1. Cd6S3Se4Sn [Cm], +2% equibiaxial strain in (001): DFT-LDA N(E) within ~0.4 eV of E_F 0.099 states/eV per atom
2. C12H12Br4CuN2 [P-1], at p = 8 GPa: DFT-LDA N(E) within ~0.4 eV of E_F 0.077 states/eV per atom
3. Ga12V [Im-3]: r2SCAN meta-GGA N(E) within ~0.4 eV of E_F 0.361 states/eV per atom, near-E_F spin polarization -14.98 %, max. atomic spin moment m_s 1.460 μ_B
4. Au2Ba3P4Zn2 [P-3m1]: optPBE-vdW N(E) within ~0.4 eV of E_F 0.142 states/eV per atom
5. CoNi2RuSi8 [R-3m], at p = 12 GPa: LDA (VWN) N(E) within ~0.4 eV of E_F 0.246 states/eV per atom
6. C6CrSi4W [P3m1], +1.6% equibiaxial strain in (0001): MS0 N(E) within ~0.4 eV of E_F 0.181 states/eV per atom, near-E_F spin polarization 14.42 %, max. atomic spin moment m_s 2.140 μ_B
7. AuGeSm [Cmc2_1]: DFT (PBEsol) N(E) within ~0.4 eV of E_F 2.578 states/eV per atom, max. atomic spin moment m_s 5.530 μ_B
8. Al6Co2Cu3Ni [Pm], +4.5% uniaxial strain parallel to [001]: r2SCAN meta-GGA N(E) within ~0.4 eV of E_F 0.357 states/eV per atom, energy relative to the unstrained structure 16.66 meV atom⁻¹, uniaxial normal stress (compression negative) 9.831 GPa